crystal	system	functional	ground-state spin multiplicity
gaseous Fe(iPr-amd)⁺	cation of: (N,N'-diisopropylacetamidinato)iron	ωB97M-V//ωB97X-D3(BJ)	5
gaseous ReI⁺	cation of: rhenium monoiodide	ωB97M-V//ωB97X-D3(BJ)	6